Eu<sub>2</sub>Sr<sub>2</sub>Sb<sub>2</sub>O (space group #139); r²SCAN; calculated density: 5.92 g/cc; decomposition energy ΔE<sub>d</sub> (compound minus competing phases): -21 meV/atom; E<sub>coh</sub>: 4.11 eV per atom; Fermi-level density of states: 0.07 per eV per atom
CoRb<sub>4</sub>O<sub>2</sub>F<sub>3</sub> (space group #4); r²SCAN; calculated density: 3.84 g/cc; decomposition energy ΔE<sub>d</sub> (compound minus competing phases): 80 meV/atom; E<sub>coh</sub>: 3.82 eV per atom
La<sub>2</sub>TeI<sub>2</sub> (space group #164); r2SCAN+rVV10; calculated density: 5.66 g/cc; E<sub>coh</sub>: 4.51 eV per atom; Fermi-level density of states: 0.544 per eV per atom
cerium osmium germanide CeOsGe (space group #129); r²SCAN; magnetic moment per atom: 0.00 μB/atom
antiperovskite PbCa<sub>3</sub>O; r²SCAN; magnetic moment per atom: 0.00 μB/atom
strontium dysprosium oxide Sr<sub>3</sub>Dy<sub>2</sub>O<sub>6</sub> (space group #167); HSE (remark: 4f levels left out); calculated band-gap energy: 5.05 eV
ThUCu2Ga6 (space group P4mm); GGA-PBE; calculated band-gap energy: 0.00 eV
intermetallic Fe<sub>2</sub>CoNi (space group #225); r²SCAN; shear modulus μ: 48 GPa
intermetallic Na<sub>5</sub>Tl<sub>2</sub>Bi (space group #160); r²SCAN; calculated density: 5.57 g/cc; decomposition energy ΔE<sub>d</sub> (compound minus competing phases): 49 meV/atom; E<sub>coh</sub>: 1.77 eV per atom; Fermi-level density of states: 0.18 per eV per atom
rhodium telluride Rh<sub>2</sub>Te<sub>3</sub> (space group #60); GGA-PBE; formation enthalpy: -0.38 eV per atom
chromium cobalt aluminum silicide Cr<sub>2</sub>CoAl<sub>2</sub>Si<sub>4</sub> (space group #139); r²SCAN; highest magnetic moment on any atom: 1.16 Bohr magnetons; saturation magnetisation μ_0M_s: 0.11 T; spin polarization ratio at the Fermi energy (absolute value): 61 %; energetic preference for ferromagnetism over the lowest-lying alternative ordering: 0.0 meV per magnetic atom
Cu2WS4 (space group I-42m); GGA-PBE; mean atomic volume: 25.4 Å^3/atom
silver vanadium sulfide Ag<sub>3</sub>VS<sub>4</sub> (space group #215); GGA-PBEsol; calculated band-gap energy: 0.73 eV
barium yttrium hydride BaY<sub>3</sub>H<sub>6</sub> (space group #99); r²SCAN; magnetic moment per atom: 0.00 μB/atom
Fe2GaMoO6 (space group Pna21); r2SCAN+U; formation enthalpy: -1.86 eV per atom
manganese rhodium arsenide MnRhAs (space group #189); r²SCAN; formation enthalpy: -0.52 eV per atom
Na11Pt2Au7 (space group C2/m); r²SCAN; mean atomic volume: 20.8 Å^3/atom
strontium aluminum telluride SrAl<sub>2</sub>Te<sub>4</sub> (space group #125); GGA-PBE; mean atomic volume: 34.0 Å^3/atom
RbScS<sub>2</sub>O<sub>8</sub> (space group #147); GGA-PBE; formation enthalpy: -2.03 eV per atom
sodium thallium sulfide Na<sub>5</sub>TlS<sub>4</sub> (space group #18); HSE; calculated minimum vertical gap between the valence and conduction bands: 2.37 eV
ScFePd2 (space group I4/mmm); GGA-PBE; calculated density: 8.14 g/cc; decomposition energy ΔE<sub>d</sub> (compound minus competing phases): 221 meV/atom; E<sub>coh</sub>: 4.55 eV per atom; Fermi-level density of states: 1.00 per eV per atom
Pd2OCl2 (space group I41/amd); r2SCAN+rVV10; magnetic moment per atom: 0.00 μB/atom
intermetallic Sm<sub>5</sub>CuPb<sub>3</sub> (space group #193); r²SCAN; calculated density: 9.23 g/cc; decomposition energy ΔE<sub>d</sub> (compound minus competing phases): 22 meV/atom; Fermi-level density of states: 0.90 per eV per atom
intermetallic Ho<sub>3</sub>In<sub>2</sub> (space group #140), treated as non-magnetic; r²SCAN; mean atomic volume: 27.9 Å^3/atom